Simulation summary

Q: What does r2SCAN give for Bi1 O6 Sc1 Sr2 in P21/c, No. 14?
A: The averaged LO-phonon energy E_LO is 63 meV.

Q: What does r2SCAN give for Ca2 O1 P2 Sr2 in I4/mmm, No. 139?
A: The averaged LO-phonon energy E_LO is 38 meV.

Task: estimate the r2SCAN result for La1 O12 Sb5 in R-3m, No. 166.
Answer: averaged LO-phonon energy E_LO 58 meV

Task: estimate the r2SCAN result for LiBiPd2O4 in P4/nmm.
Answer: averaged LO-phonon energy E_LO 34 meV

Task: estimate the r2SCAN result for Ag1 Se2 Tm1 in P212121, No. 19.
Answer: averaged LO-phonon energy E_LO 23 meV

Task: estimate the r2SCAN result for F7 K2 Pa1 in C2/c, No. 15.
Answer: averaged LO-phonon energy E_LO 40 meV

Q: What does r2SCAN+rVV10 and r2SCAN give for Br1 Se2 Tl5 in I4/mcm, No. 140?
A: The averaged LO-phonon energy E_LO is 14 meV.

Task: estimate the r2SCAN result for Mg2SnGeN4 in Pmn21.
Answer: averaged LO-phonon energy E_LO 86 meV

Q: What does r2SCAN+rVV10 and r2SCAN give for Cd4 S1 Se1 Te2 in I-42m, No. 121?
A: The averaged LO-phonon energy E_LO is 26 meV.

Q: What does r2SCAN+rVV10 and r2SCAN give for Pd1 S3 Sn1 in C2/m, No. 12?
A: The averaged LO-phonon energy E_LO is 29 meV.

Q: What does r2SCAN give for K2 O7 W2 in P21/c, No. 14?
A: The averaged LO-phonon energy E_LO is 63 meV.

Q: What does r2SCAN+rVV10 and r2SCAN give for Mo1 Te6 W2 in P-6m2, No. 187?
A: The averaged LO-phonon energy E_LO is 28 meV.

Task: estimate the r2SCAN result for AlGeP in P3m1.
Answer: averaged LO-phonon energy E_LO 55 meV

Task: estimate the r2SCAN+rVV10 and r2SCAN result for InS in R-3m.
Answer: averaged LO-phonon energy E_LO 38 meV

Task: estimate the r2SCAN+rVV10 and r2SCAN result for As4 S15 Sr9 in R3m, No. 160.
Answer: averaged LO-phonon energy E_LO 31 meV

Q: What does r2SCAN give for S3 Sr2 Zn1 in Pnma, No. 62?
A: The averaged LO-phonon energy E_LO is 34 meV.

Q: What does r2SCAN give for half-Heusler TiRhBi?
A: The averaged LO-phonon energy E_LO is 31 meV.

Q: What does r2SCAN give for F6 O1 Sn4 in P212121, No. 19?
A: The averaged LO-phonon energy E_LO is 37 meV.

Q: What does r2SCAN give for Au1 Rb1 in Pm-3m, No. 221?
A: The averaged LO-phonon energy E_LO is 11 meV.

Task: estimate the r2SCAN result for Au1 Bi1 O2 in P21/m, No. 11.
Answer: averaged LO-phonon energy E_LO 31 meV

Task: estimate the r2SCAN result for Ca1 O11 Ti5 in Pnma, No. 62.
Answer: averaged LO-phonon energy E_LO 89 meV

Q: What does r2SCAN give for Ag1 Cu2 S4 Ta1 in P-42m, No. 111?
A: The averaged LO-phonon energy E_LO is 34 meV.

Q: What does r2SCAN give for B5 La1 O10 Zn1 in P21/c, No. 14?
A: The averaged LO-phonon energy E_LO is 69 meV.

Task: estimate the r2SCAN+rVV10 and r2SCAN result for monoclinic InSe.
Answer: averaged LO-phonon energy E_LO 24 meV